Relaxed structures from a DFT study of an O vacancy near the interface of Al2O3 on As-terminated In0.5Ga0.5As(001)

They can include metastable forms and reference structures, such as a clean host or a free molecule. Learned potentials proposed many of the starting structures, and made any amorphous part.

A periodic cell (Al58As56Ga24H4In24O80, charge +1, net moment 1 μB), relaxed in HSE06:
246
Lattice="11.849 0 0 0 11.7451 0 -0.5169 -0.4714 31.2563" pbc="T T T"
As 0.982 0.756 0.192
As 4.157 4.698 0.2
As 4.533 10.619 0.228
As 7.976 2.105 0.252
H 5.24 5.758 0.339
As 8.151 7.752 0.275
As 10.698 4.894 0.386
As 0.7 6.555 0.45
As 9.613 9.717 0.626
In 0.007 2.809 1.522
In 5.896 8.812 1.545
Ga 2.796 -0.018 1.587
Ga 8.561 0.047 1.747
In 5.778 3.01 1.698
Ga 2.629 5.736 1.851
Ga 9.065 5.988 1.873
In 11.72 8.664 1.851
As 4.186 7.325 3.022
As 4.186 1.448 3.095
As 10.153 1.439 3.07
As 7.451 4.479 3.096
As 1.548 10.19 3.133
As 7.326 10.23 3.239
As 1.444 4.172 3.286
As 10.209 7.351 3.509
Ga 8.763 2.888 4.57
In 5.772 5.87 4.585
Ga 2.866 8.733 4.632
In 11.728 11.674 4.566
In 5.725 -0.019 4.661
Ga 2.905 2.849 4.716
In -0.074 5.711 4.781
Ga 8.739 8.834 4.785
As 1.477 1.36 6.104
As 7.386 1.437 6.072
As 4.253 4.361 6.119
As 1.52 7.269 6.133
As 7.335 7.307 6.134
As 4.182 10.212 6.13
As 10.082 4.29 6.152
As 10.167 10.276 6.157
Ga 2.809 -0.093 7.618
Ga 8.754 -0.02 7.579
In -0.125 2.825 7.593
In 5.815 2.872 7.61
Ga 2.853 5.795 7.597
Ga 8.712 5.81 7.589
In -0.117 8.729 7.605
In 5.769 8.763 7.643
As 1.457 4.335 9.041
As 4.202 1.384 9.065
As 10.115 1.393 9.072
As 7.368 4.357 9.094
As 4.186 7.249 9.076
As 10.096 7.268 9.056
As 1.457 10.192 9.1
As 7.396 10.249 9.057
Ga 2.819 2.864 10.516
Ga 8.757 2.874 10.522
In 11.664 5.759 10.527
Ga 8.737 8.762 10.543
In -0.157 -0.084 10.556
In 5.802 -0.069 10.575
In 5.738 5.788 10.584
Ga 2.811 8.683 10.551
As 1.419 1.441 11.983
As 7.394 1.455 12.019
As 10.115 4.268 12.041
As 1.393 7.221 11.999
As 7.341 7.282 12
As 4.23 10.118 11.982
As 10.115 10.208 12.046
As 4.159 4.289 12.057
Ga 2.823 -0.103 13.299
Ga 8.682 5.759 13.406
Ga 8.783 0.017 13.485
Ga 2.697 5.717 13.485
In -0.162 8.691 13.516
In -0.144 2.838 13.597
In 5.813 2.877 13.561
In 5.779 8.686 13.589
As 4.153 1.293 14.807
As 1.46 10.289 14.814
As 4.041 7.159 14.934
As 9.996 7.178 14.886
As 7.426 10.305 14.899
As 10.153 1.381 15.141
As 1.397 4.295 15.146
As 7.331 4.458 15.058
Ga 8.802 8.817 16.323
Ga 2.869 8.891 16.281
In 5.629 -0.179 16.369
Ga 2.781 2.57 16.422
Ga 8.712 2.962 16.467
In 11.533 5.817 16.505
In -0.063 -0.197 16.598
In 5.528 5.75 16.584
As 0.761 8.014 17.499
As 6.592 7.995 17.534
H 8.431 0.35 17.726
As 7.321 1.385 17.749
As 2.136 0.612 17.8
As 4.556 3.543 17.787
As 10.668 9.511 17.919
As 4.696 9.625 17.877
As 9.986 4.52 18.259
H 1.097 7.736 18.951
Al 2.98 3.951 19.468
O 9.548 -0.246 19.747
O 1.379 4.651 19.801
Al -0.193 3.727 19.886
O 6.851 5.891 19.863
Al 6.892 7.822 19.937
O -0.041 1.935 19.987
Al 8.61 5.694 19.998
Al 1.532 1.02 20.101
Al 7.423 1.722 20.176
O 6.897 9.585 20.247
O 4.458 0.313 20.364
O 8.76 7.464 20.421
Al 10.346 1.045 20.499
O 9.081 2.328 20.532
Al 8.288 10.648 20.518
O 3.788 5.153 20.606
O 2.71 2.488 20.715
O 6.058 2.761 20.727
Al 5.581 10.794 20.656
Al 4.466 1.929 20.78
O 7.081 0.148 20.944
Al 5.446 5.726 20.909
Al 2.104 5.824 21.1
O 5.422 7.487 21.142
O 1.11 -0.157 21.31
O 2.611 7.501 21.507
O 11.114 3.834 21.615
O 8.704 4.932 21.627
O 0.374 6.365 21.667
Al 9.832 8.218 21.68
O -0.309 8.852 21.898
O 9.12 9.85 21.866
Al 9.291 3.295 22.034
Al 4.128 8.294 22.074
O 4.715 10.007 22.088
O 10.44 0.741 22.281
O 6.205 5.09 22.436
Al 0.63 10.365 22.399
O 4.39 2.607 22.526
Al 6.141 3.293 22.477
O 1.961 4.722 22.542
Al 1.061 7.815 22.486
O 7.751 2.522 22.678
Al 2.673 3.137 22.687
Al 0.159 4.944 22.66
Al 7.893 5.871 22.943
O 9.274 7.126 22.998
O 1.898 9.391 23.165
Al 9.688 10.857 23.187
Al 11.37 1.826 23.339
O 1.203 2.392 23.317
O 10.059 2.976 23.69
Al 4.801 10.925 23.653
O 5.842 0.685 23.792
O 4.083 7.771 23.812
O 11.348 10.731 23.8
O 8.414 -0.019 24.008
O 3.456 0.452 24.024
Al 7.421 1.44 24.032
O 7.081 7.049 24.215
O 1.225 7.244 24.178
O 6.062 3.079 24.348
O 11.417 5.122 24.346
Al 4.577 1.879 24.428
O 8.265 4.821 24.416
O 9.03 9.407 24.534
O 6.096 9.946 24.467
O 3.201 3.234 24.635
Al 8.801 7.687 24.623
Al 2.546 8.512 24.667
Al 5.407 7.167 24.806
Al 9.916 4.263 24.915
O -0.065 1.372 25.025
Al 7.699 10.408 24.99
Al 6.64 4.552 25.126
O 3.758 10.016 25.114
Al 1.493 2.386 25.193
O 5.104 5.448 25.263
Al -0.242 -0.317 25.387
Al 0.813 5.97 25.377
Al 2.766 -0.299 25.478
O 7.855 1.613 25.814
Al 3.594 4.564 25.813
O 1.229 10.668 25.902
O 2.49 5.864 25.982
O 9.567 6.924 25.951
Al 5.353 9.824 26.149
O 0.979 3.698 26.218
O 2.414 1.239 26.251
O 4.894 1.759 26.279
O 5.374 8.032 26.345
O 2.203 8.404 26.422
O 10.234 -0.014 26.474
O 9.827 3.404 26.455
Al 9.467 1.624 26.613
O 7.144 10.256 26.652
Al 6.496 2.222 26.772
O 6.741 3.993 26.77
O 0.288 6.614 26.96
Al 10.576 7.479 27.245
O 11.123 9.174 27.29
O 3.531 3.755 27.439
Al 1.113 9.535 27.409
Al 2.127 6.908 27.528
Al 3.484 1.918 27.553
Al 1.101 3.616 27.96
Al 5.216 7.519 28.047
Al 10.561 10.747 27.966
Al 9.683 3.65 28.307
O 3.83 6.454 28.279
Al 7.685 9.965 28.318
O 6.856 1.915 28.431
O 9.349 1.884 28.381
Al 6.745 4.752 28.361
O 8.363 8.402 28.393
O 0.375 11.087 28.356
O 6.584 6.487 28.452
O 1.835 2.071 28.556
O 11.349 4.044 28.663
O 1.694 5.212 28.702
O 4.686 9.078 28.702
O 8.446 4.831 28.767
O 10.3 6.688 28.826
O 1.719 8.352 28.757
O 2.864 10.942 28.773
O 9.041 11.066 28.754
O 4.417 1.236 28.991
Al 3.62 4.8 28.969
Al 8.418 6.795 29.103
Al 4.778 11.123 29.132
O 6.587 11.098 29.137
Al 7.997 0.756 29.241
O 5.413 4.011 29.228
Al 1.51 0.404 29.253
Al -0.11 5.68 29.322
Al 3.041 9.25 29.492
Al 5.666 2.284 29.73
H 9.521 9.432 30.454

A periodic cell (Al58As56Ga24H4In24O80), relaxed in HSE06:
246
Lattice="11.849 0 0 0 11.7451 0 -0.5169 -0.4714 31.2563" pbc="T T T"
As 1.002 0.733 0.206
As 7.941 2.056 0.236
As 4.14 4.679 0.204
As 8.101 7.714 0.285
As 4.541 10.645 0.32
As 10.664 4.843 0.402
H 5.231 5.725 0.38
As 0.662 6.506 0.455
As 9.567 9.673 0.641
In -0.015 2.758 1.531
In 5.801 8.777 1.571
Ga 2.759 11.617 1.631
Ga 8.504 0.001 1.738
In 5.737 2.942 1.676
Ga 2.593 5.691 1.857
Ga 9.023 5.947 1.872
In 11.676 8.612 1.856
As 4.139 1.409 3.113
As 10.106 1.396 3.069
As 7.404 4.427 3.091
As 4.137 7.264 3.063
As 1.474 10.136 3.18
As 1.409 4.133 3.302
As 7.285 10.178 3.25
As 10.162 7.307 3.52
Ga 8.724 2.852 4.564
In 5.739 5.814 4.595
In 11.668 11.641 4.582
In 5.694 -0.051 4.656
Ga 2.88 2.816 4.726
Ga 2.821 8.686 4.652
In 11.74 5.677 4.782
Ga 8.702 8.803 4.79
As 1.44 1.326 6.11
As 7.354 1.401 6.081
As 4.218 4.325 6.145
As 7.299 7.268 6.14
As 4.147 10.181 6.135
As 10.045 4.255 6.155
As 1.477 7.228 6.157
As 10.123 10.24 6.18
Ga 8.717 -0.049 7.589
In 5.787 2.837 7.618
In 11.692 2.796 7.592
Ga 2.821 5.764 7.612
Ga 8.681 5.779 7.59
In 5.736 8.733 7.64
In 11.699 8.699 7.617
Ga 2.776 11.621 7.618
As 4.17 1.353 9.073
As 10.086 1.367 9.079
As 1.424 4.302 9.052
As 7.34 4.329 9.101
As 4.156 7.225 9.085
As 10.062 7.238 9.066
As 1.427 10.165 9.109
As 7.36 10.218 9.066
Ga 2.793 2.838 10.521
Ga 8.733 2.852 10.526
In 11.637 5.735 10.532
Ga 8.708 8.738 10.547
In 5.774 -0.093 10.581
In 11.668 -0.105 10.56
In 5.714 5.767 10.586
Ga 2.785 8.661 10.557
As 1.394 1.419 11.991
As 7.371 1.434 12.022
As 10.091 4.245 12.047
As 1.369 7.198 12.003
As 7.315 7.261 12.008
As 4.205 10.098 11.99
As 10.088 10.189 12.047
As 4.136 4.267 12.059
Ga 2.804 -0.119 13.305
Ga 8.662 5.74 13.409
Ga 8.763 0.003 13.487
Ga 2.678 5.697 13.485
In -0.184 8.676 13.513
In -0.163 2.821 13.604
In 5.797 2.863 13.563
In 5.76 8.673 13.596
As 4.14 1.281 14.807
As 1.435 10.275 14.813
As 4.021 7.143 14.931
As 9.976 7.165 14.883
As 7.408 10.298 14.903
As 10.133 1.367 15.148
As 1.381 4.28 15.148
As 7.316 4.444 15.062
Ga 8.782 8.804 16.321
Ga 2.856 8.883 16.272
In 5.615 -0.182 16.379
Ga 2.773 2.559 16.425
Ga 8.698 2.953 16.478
In 11.519 5.81 16.501
In -0.077 -0.207 16.605
In 5.515 5.745 16.583
As 0.746 8.005 17.493
As 6.576 7.994 17.528
H 8.416 0.347 17.735
As 2.127 0.599 17.794
As 7.307 1.383 17.769
As 4.552 3.544 17.777
As 10.65 9.498 17.915
As 4.671 9.615 17.866
As 9.984 4.522 18.261
H 1.076 7.72 18.945
Al 2.996 3.968 19.473
O 9.579 -0.217 19.734
O 1.395 4.675 19.793
Al -0.177 3.754 19.888
O 6.858 5.914 19.854
Al 6.9 7.85 19.933
O -0.018 1.965 19.984
Al 8.614 5.716 19.996
Al 1.552 1.049 20.095
Al 7.448 1.745 20.2
O 6.921 9.62 20.222
O 4.508 0.338 20.352
O 8.768 7.486 20.413
Al 10.377 1.065 20.506
O 9.111 2.349 20.533
Al 8.325 10.673 20.512
O 3.805 5.173 20.599
O 2.732 2.499 20.68
O 6.076 2.784 20.729
Al 5.625 10.828 20.689
Al 4.483 1.951 20.787
Al 5.459 5.759 20.91
O 7.124 0.17 20.966
Al 2.117 5.845 21.094
O 5.435 7.522 21.128
O 1.137 -0.134 21.296
O 2.627 7.518 21.485
O 11.128 3.877 21.608
O 8.716 4.956 21.622
O 0.387 6.392 21.664
Al 9.85 8.236 21.671
O -0.297 8.88 21.887
O 9.148 9.869 21.851
Al 9.319 3.325 22.031
Al 4.135 8.32 22.075
O 4.741 10.032 22.083
O 10.479 0.75 22.278
O 6.225 5.124 22.427
Al 0.658 10.392 22.392
O 4.396 2.645 22.517
Al 6.162 3.325 22.479
O 1.971 4.749 22.536
Al 1.079 7.845 22.475
O 7.778 2.553 22.666
Al 2.692 3.18 22.74
Al 0.171 4.977 22.667
Al 7.911 5.896 22.946
O 9.295 7.143 22.99
O 1.925 9.399 23.117
Al 9.726 10.834 23.209
O 1.219 2.409 23.321
Al 11.39 1.828 23.353
O 5.868 0.735 23.738
O 10.089 2.998 23.684
Al 4.804 10.956 23.653
O 4.1 7.755 23.789
O 11.399 10.751 23.813
O 8.452 -0.002 23.992
Al 7.455 1.45 24.007
O 3.504 0.489 24.09
O 7.105 7.081 24.221
O 1.224 7.294 24.177
O 6.082 3.135 24.327
Al 4.612 1.919 24.423
O 8.292 4.851 24.418
O 11.434 5.154 24.355
O 9.071 9.43 24.477
O 6.115 10.018 24.472
O 3.211 3.282 24.625
Al 8.833 7.712 24.62
Al 2.568 8.557 24.661
Al 5.424 7.215 24.817
Al 9.94 4.275 24.919
O -0.052 1.388 25.035
O 3.753 9.987 24.991
Al 7.735 10.42 24.971
Al 6.659 4.594 25.131
Al 1.506 2.393 25.205
O 5.124 5.49 25.277
Al -0.171 -0.307 25.41
Al 0.81 6.041 25.388
Al 2.907 -0.299 25.599
O 7.879 1.633 25.792
Al 3.605 4.611 25.81
O 1.305 10.707 25.946
O 2.482 5.893 25.978
O 9.609 6.985 25.956
O 4.92 1.864 26.248
O 0.98 3.691 26.233
Al 5.343 9.913 26.158
O 2.434 1.275 26.264
O 5.381 8.089 26.347
O 2.23 8.433 26.43
O 10.27 -0.009 26.472
O 9.842 3.414 26.455
Al 9.494 1.626 26.6
O 7.261 10.208 26.62
Al 6.528 2.258 26.754
O 6.778 4.024 26.768
O 0.301 6.645 26.993
Al 10.587 7.529 27.283
O 11.18 9.207 27.334
O 3.535 3.801 27.427
Al 3.496 1.981 27.521
Al 2.152 6.955 27.538
Al 1.196 9.596 27.472
Al 1.103 3.623 27.97
Al 5.224 7.533 28.039
Al 10.596 10.778 27.982
Al 9.687 3.645 28.314
O 3.845 6.453 28.264
Al 7.735 9.947 28.291
O 6.871 1.93 28.412
O 9.354 1.877 28.366
Al 6.744 4.75 28.376
O 6.591 6.488 28.447
O 8.419 8.383 28.404
O 0.392 11.15 28.38
Al 4.797 11.093 28.518
O 1.86 2.103 28.581
O 11.351 4.049 28.673
O 1.7 5.215 28.719
O 2.848 10.909 28.747
O 8.45 4.827 28.782
O 10.314 6.683 28.841
O 1.78 8.37 28.792
O 4.707 9.048 28.767
O 9.071 11.055 28.776
O 4.419 1.216 28.874
Al 3.62 4.812 28.969
O 6.589 11.1 29.022
Al 8.429 6.778 29.116
Al 7.975 0.724 29.206
O 5.408 3.988 29.229
Al 1.557 0.428 29.272
Al -0.085 5.691 29.302
Al 3.099 9.282 29.575
Al 5.642 2.229 29.687
H 9.473 9.394 30.469

A periodic cell (Al116As112Ga48H8In48O161, charge +2), relaxed in HSE06:
493
Lattice="11.849 11.7451 0 -11.849 11.7451 0 -0.5169 -0.4714 31.2563" pbc="T T T"
As -7.353 10.553 0.1
As -10.881 12.46 0.115
As 4.187 4.773 0.209
As 0.955 12.5 0.197
As 7.932 13.821 0.189
As 4.163 16.418 0.152
As -3.721 19.523 0.223
As -3.646 7.731 0.285
As -4.345 13.523 0.271
As -1.197 16.583 0.287
H 5.245 17.473 0.333
As 0.656 18.25 0.278
As -1.148 4.902 0.399
H 5.245 5.856 0.369
As 0.731 6.537 0.508
As 3.459 9.356 0.63
As 9.62 9.72 0.589
As -2.186 9.683 0.685
In -0.03 2.758 1.478
In -5.926 8.74 1.486
In 5.8 8.751 1.531
Ga -9.085 11.753 1.538
In -0.001 14.545 1.494
Ga 2.689 11.501 1.589
In 5.759 14.695 1.643
Ga 8.538 11.767 1.702
Ga 2.573 17.46 1.739
In -0.112 20.35 1.745
In -6.105 14.897 1.831
Ga -2.78 17.742 1.8
Ga 2.659 5.738 1.933
Ga -2.791 5.931 1.909
In -0.073 8.616 1.921
Ga -3.183 11.608 2
As 4.142 19.049 2.946
As 4.147 13.087 2.987
As 10.112 13.16 3.044
As -4.441 4.422 3.083
As -10.309 10.155 3.057
As -7.685 13.193 3.07
As -1.719 13.217 3.114
As 4.218 7.231 3.182
As 7.268 10.203 3.169
As 1.429 15.912 3.24
As -4.37 16.28 3.164
As 1.423 4.107 3.262
As -4.611 10.132 3.307
As 1.435 10.184 3.308
As -1.633 19.091 3.447
As -1.666 7.318 3.53
In 11.696 11.626 4.512
In 5.722 17.576 4.539
In 5.68 11.688 4.62
Ga 2.879 14.52 4.635
Ga -3.128 14.636 4.622
Ga 8.727 14.59 4.573
Ga 2.842 20.46 4.594
In 5.753 5.805 4.725
Ga 2.833 8.671 4.693
Ga 8.699 8.797 4.723
In -6.175 11.73 4.672
In -0.221 11.661 4.677
Ga -9 14.539 4.731
In -0.1 17.437 4.742
In -0.093 5.651 4.765
Ga -3.153 8.744 4.839
As -1.798 4.251 6.146
As -4.577 7.228 6.147
As -7.707 10.187 6.116
As 4.159 10.192 6.137
As 10.127 10.239 6.111
As -10.418 13.035 6.094
As 1.456 13.094 6.108
As 7.346 13.125 6.052
As -4.498 13.151 6.091
As 4.208 16.052 6.065
As 1.5 18.984 6.099
As 4.209 4.266 6.173
As 1.474 7.2 6.162
As 7.344 7.291 6.163
As -1.771 10.229 6.212
As -1.772 16.036 6.163
In -0.157 2.78 7.58
Ga 2.818 5.741 7.627
Ga -3.17 5.754 7.604
In -6.12 8.731 7.632
In -0.154 8.68 7.615
In 5.75 8.745 7.644
Ga -9.08 11.607 7.631
Ga 2.787 11.625 7.625
Ga -3.153 11.69 7.626
Ga 8.726 11.682 7.567
In -0.141 14.559 7.599
In 5.78 14.582 7.579
Ga -3.143 17.542 7.62
Ga 2.824 17.497 7.572
In -0.15 20.443 7.57
In -6.068 14.556 7.66
As 1.439 16.054 9.047
As -4.516 4.299 9.091
As 1.418 4.276 9.053
As -1.796 7.23 9.064
As 4.165 7.221 9.071
As -10.431 10.138 9.095
As -4.509 10.202 9.077
As 1.427 10.155 9.094
As 7.377 10.214 9.064
As -7.689 13.075 9.092
As -1.759 13.12 9.07
As 4.177 13.11 9.062
As 10.085 13.1 9.063
As -4.499 16.068 9.099
As -1.76 18.998 9.07
As 4.151 18.957 9.06
In -0.186 -0.122 10.547
Ga -3.118 2.83 10.531
Ga 2.786 2.825 10.54
In -0.217 5.72 10.527
In -0.184 11.631 10.549
Ga -3.116 14.59 10.538
Ga 2.796 14.578 10.528
In -0.203 17.476 10.535
In -6.139 5.754 10.569
In 5.715 5.76 10.581
Ga -3.146 8.726 10.558
Ga 2.788 8.651 10.553
Ga 8.715 8.734 10.56
In -6.091 11.627 10.601
In 5.781 11.651 10.569
Ga 2.778 20.38 10.556
As 1.387 1.393 11.987
As -1.761 4.234 12.044
As -4.542 7.242 11.999
As 1.37 7.181 11.992
As -7.661 10.072 11.997
As 4.206 10.096 11.979
As -1.766 10.187 12.042
As -4.485 13.161 12.019
As 1.39 13.151 11.985
As 7.376 13.157 12.027
As -1.755 15.987 12.047
As 1.375 18.921 12.014
As -4.53 18.988 12.006
As 4.134 4.267 12.058
As 10.091 10.182 12.051
As 4.139 16.006 12.054
Ga -9.062 11.602 13.317
Ga 2.801 11.616 13.309
Ga -3.191 5.731 13.41
Ga -3.193 17.464 13.424
Ga 2.675 5.691 13.498
In -0.181 8.668 13.497
Ga -3.1 11.733 13.497
Ga 8.769 11.733 13.505
Ga 2.679 17.415 13.499
In -0.191 20.4 13.51
In -0.16 2.805 13.598
In -6.095 8.648 13.591
In 5.758 8.662 13.58
In -0.173 14.546 13.604
In -6.066 14.587 13.557
In 5.798 14.595 13.553
As -10.429 10.246 14.819
As 1.432 10.259 14.814
As -7.72 13.005 14.809
As 4.145 13.013 14.806
As -1.873 7.166 14.871
As 4.016 7.153 14.936
As -4.458 10.275 14.903
As 7.412 10.264 14.902
As -1.873 18.89 14.889
As 4.025 18.863 14.932
As -1.695 1.347 15.148
As 1.389 4.254 15.148
As -4.537 4.429 15.054
As 1.379 15.992 15.15
As -4.55 16.157 15.065
As -1.732 13.096 15.151
Ga -3.07 8.793 16.321
Ga 8.782 8.773 16.333
Ga -9 8.852 16.262
Ga 2.843 8.878 16.3
In -6.259 11.53 16.384
In 5.63 11.546 16.366
Ga -9.071 14.277 16.444
Ga 2.769 14.276 16.427
Ga -3.131 2.949 16.454
In -0.327 5.8 16.478
Ga -3.18 14.664 16.496
In -0.337 17.522 16.508
In 5.496 5.724 16.573
In -11.921 11.507 16.626
In -0.093 11.52 16.6
In 5.527 17.479 16.588
As -5.289 8.003 17.536
As 0.734 7.997 17.5
As 6.574 7.959 17.531
As 0.744 19.72 17.495
H 8.43 12.085 17.705
As 7.324 13.122 17.726
H -3.455 12.051 17.759
As -9.714 12.308 17.823
As 2.107 12.325 17.79
As -4.567 13.082 17.792
As -7.275 15.256 17.776
As 4.541 15.272 17.791
As -1.209 9.482 17.925
As -7.215 9.587 17.863
As 4.702 9.601 17.881
As -1.197 21.206 17.932
As -1.856 4.509 18.245
As -1.888 16.238 18.276
H 1.06 7.697 18.948
H 1.084 19.435 18.946
Al 2.95 15.72 19.439
Al 3.02 3.886 19.485
O 9.577 11.489 19.722
O 1.422 4.599 19.783
O -2.335 11.487 19.774
O 1.343 16.402 19.782
Al -0.159 3.698 19.862
Al -3.258 5.736 19.942
O -5.028 5.953 19.854
Al 6.904 7.802 19.928
Al -4.997 7.866 19.942
Al -0.224 15.466 19.907
O -4.984 17.591 19.867
O -0.002 1.901 20.004
O -0.068 13.678 19.98
Al -3.233 17.411 20.021
Al -10.294 12.708 20.141
Al 1.518 12.783 20.079
Al 7.452 13.475 20.147
O 6.923 9.576 20.194
Al -4.449 13.444 20.223
O -4.99 9.615 20.322
O 4.478 12.096 20.304
O -3.118 7.503 20.414
O -7.367 12.006 20.405
O -3.091 19.185 20.428
Al -1.483 1.03 20.491
O -2.728 2.323 20.484
Al 8.303 10.647 20.488
Al -1.512 12.771 20.521
O 3.824 5.088 20.626
Al -3.572 10.655 20.594
Al 5.585 10.799 20.552
O -2.793 14.05 20.567
O 3.752 16.942 20.568
Al 4.483 13.721 20.693
O -9.121 14.177 20.749
O 2.699 14.255 20.671
O 6.089 14.531 20.661
O -5.819 14.481 20.773
Al 5.47 5.696 20.922
Al -6.439 5.775 20.894
Al -6.244 10.812 20.873
O 7.09 11.893 20.875
Al -7.39 13.613 20.857
Al 2.143 5.774 21.085
O 5.455 7.464 21.114
O -4.756 11.903 21.086
Al 2.058 17.584 21.064
O -6.498 7.534 21.157
O 1.09 11.62 21.29
O 2.646 7.466 21.415
O -10.667 11.525 21.367
O 2.552 19.253 21.549
O -0.718 3.852 21.572
O -3.116 4.954 21.551
O 0.416 6.35 21.603
Al -2.005 8.24 21.65
O 0.297 18.094 21.622
O -0.746 15.539 21.657
O -3.146 16.66 21.664
Al -2.037 19.967 21.678
O -0.31 8.868 21.834
O 9.129 9.858 21.84
O -2.73 9.853 21.926
Al -2.516 3.318 21.97
Al 4.144 8.295 21.997
O 4.712 10.015 21.97
O -0.331 20.607 21.954
Al -7.785 8.342 22.108
Al -2.593 15.009 22.063
O -1.383 0.73 22.267
O -7.142 10.03 22.269
O -1.399 12.463 22.297
O -5.62 5.126 22.375
Al 1.087 7.828 22.37
Al 0.621 10.383 22.367
O 4.401 14.423 22.444
Al 6.168 15.075 22.4
O 1.957 4.659 22.533
Al -5.734 15.015 22.528
O 1.936 16.5 22.506
O -5.643 16.814 22.475
Al 0.967 19.504 22.491
Al 0.659 22.091 22.49
Al 0.168 4.958 22.622
O -7.459 14.267 22.6
O 7.785 14.312 22.592
Al 2.683 14.925 22.618
O -4.135 14.238 22.731
Al 0.134 16.699 22.676
Al 2.665 3.079 22.767
Al -3.9 5.895 22.863
O -2.486 7.128 22.971
O 1.914 9.379 23.007
Al -3.95 17.619 22.972
O -2.582 18.88 23.006
Al 9.7 10.85 23.185
O -9.991 9.274 23.291
Al -2.145 10.828 23.276
Al -0.459 13.594 23.302
O 1.222 14.174 23.26
Al -0.502 1.778 23.395
O 1.198 2.308 23.413
Al 4.781 10.984 23.514
O -1.765 2.995 23.644
O 4.105 7.712 23.708
O 5.858 12.508 23.651
O -1.844 14.649 23.707
O -0.453 10.738 23.835
O -0.48 22.537 23.839
O -7.802 7.819 23.863
Al -7 10.871 23.931
O 8.415 11.775 23.925
Al 7.438 13.232 23.941
O -5.978 12.358 24.02
O -4.705 7.063 24.092
O 1.25 7.273 24.072
O -3.432 11.709 24.085
O -8.414 12.143 24.087
O 3.513 12.269 24.056
Al -4.41 13.177 24.122
O 7.09 7.058 24.244
O 1.092 18.775 24.161
O -3.53 4.861 24.345
O -0.401 5.149 24.312
O 6.118 10.049 24.34
Al 4.618 13.692 24.346
O 6.107 14.887 24.258
O -5.802 14.795 24.41
O -3.591 16.567 24.448
O -0.498 16.795 24.361
Al 2.584 8.562 24.525
O 9.018 9.465 24.467
Al -7.282 13.58 24.528
Al -2.996 7.681 24.588
O -2.8 9.41 24.577
O -5.725 9.734 24.557
O 3.211 15.064 24.558
Al -3.043 19.496 24.616
Al 2.406 19.889 24.623
O 3.207 3.214 24.676
Al -6.353 7.225 24.699
Al 5.386 7.163 24.773
O 3.748 9.982 24.796
Al -1.899 4.288 24.863
Al 7.701 10.488 24.943
Al -1.971 15.934 24.905
Al -5.168 4.616 25.031
Al -4.172 10.371 25.03
O -0.012 13.199 24.996
Al 1.547 14.191 25.124
Al -5.228 16.3 25.13
O 5.136 17.24 25.124
O -0.195 1.42 25.154
Al 1.447 2.39 25.276
O 5.097 5.454 25.265
Al 0.831 6.064 25.303
Al -0.108 11.514 25.385
Al -12.135 11.439 25.478
Al 0.781 17.478 25.497
Al -9.093 11.513 25.6
Al 3.005 11.469 25.606
O -7.732 10.455 25.715
O 7.882 13.435 25.72
Al 3.662 16.376 25.726
Al 3.584 4.576 25.819
O 2.486 5.882 25.939
Al 5.286 9.862 25.936
O -10.62 10.698 25.897
O 1.359 10.758 25.91
O -3.96 13.378 25.905
O 2.543 17.69 25.924
O -2.27 6.964 25.962
O -2.183 18.885 25.956
O 1.02 15.593 26.148
O 2.436 13.09 26.209
O 4.941 13.69 26.179
O 0.986 3.724 26.26
O -6.244 7.863 26.303
O 5.299 8.103 26.276
O 2.24 8.44 26.281
O 9.988 11.603 26.305
O -9.433 13.05 26.342
O 2.276 20.166 26.33
O -1.978 3.439 26.396
Al -6.375 9.631 26.427
O -6.937 13.488 26.409
Al -2.32 1.628 26.487
O -1.478 11.829 26.509
O -1.996 15.175 26.489
O 7.058 10.266 26.567
O -4.706 10.327 26.737
Al -2.329 13.409 26.673
Al 6.549 14.081 26.678
O 6.792 15.853 26.695
O 4.362 11.113 26.839
Al -5.327 14.006 26.846
O -5.101 15.775 26.781
O 0.323 6.705 26.883
O 0.323 18.363 27.085
Al -1.228 7.538 27.228
O -0.675 9.244 27.264
Al 1.17 9.556 27.304
Al -1.234 19.424 27.283
Al 2.153 6.998 27.439
Al -10.53 9.581 27.383
Al 3.532 13.769 27.437
O 3.55 15.583 27.36
O 3.574 3.815 27.466
Al 2.269 18.678 27.508
O -0.539 21.093 27.485
Al -8.337 13.72 27.663
Al 10.475 10.918 27.931
Al 1.169 15.412 27.934
Al 1.121 3.676 27.988
Al -6.494 7.451 27.988
Al 5.191 7.636 28.002
Al -1.141 10.827 27.98
O -0.056 0.212 28.099
Al -2.117 3.643 28.223
O 3.833 6.534 28.221
O -7.02 9.161 28.225
Al 7.62 10.036 28.232
O 3.958 18.197 28.234
O -2.516 1.898 28.263
Al -5.017 4.747 28.339
O 8.424 8.518 28.319
Al -5.082 16.652 28.302
O 6.605 6.636 28.355
O -3.41 8.44 28.424
Al -4.027 10.022 28.368
O -9.535 10.829 28.414
O 0.535 11.121 28.353
O 6.869 13.788 28.356
Al -2.127 15.5 28.355
O -5.148 6.487 28.514
O -2.455 13.719 28.453
O -4.959 13.767 28.529
O 1.856 13.88 28.542
O 1.919 2.196 28.643
O 1.802 8.453 28.625
Al 4.722 11.219 28.597
O -0.438 15.913 28.572
O 1.809 17.001 28.638
O -0.483 4.068 28.686
O -3.318 4.832 28.742
O 1.697 5.278 28.715
O 8.953 11.116 28.741
O -3.381 16.707 28.707
O 1.964 20.067 28.687
O -1.475 6.734 28.82
O 4.703 9.161 28.753
O -2.675 11.151 28.755
O 4.427 13.087 28.836
O -1.536 18.565 28.81
Al 3.696 16.56 28.925
Al 3.61 4.915 28.955
O 6.487 11.198 28.978
Al -0.002 17.605 29.037
Al -3.405 18.661 29.047
Al -3.346 6.804 29.097
Al -8.588 9.471 29.148
Al -10.549 12.288 29.099
Al 7.965 12.578 29.135
O 2.998 11.041 29.204
O -5.063 11.149 29.238
O -7.392 13.073 29.181
O 5.447 15.808 29.183
O -6.4 15.957 29.224
Al 1.593 12.215 29.323
Al -3.741 12.603 29.271
Al -0.09 5.694 29.374
Al 3.07 9.275 29.573
Al 5.654 14.061 29.65
Al -6.182 14.283 29.767
Al -6.476 11.689 30.147
H 9.478 9.471 30.408
H -2.352 9.548 30.521
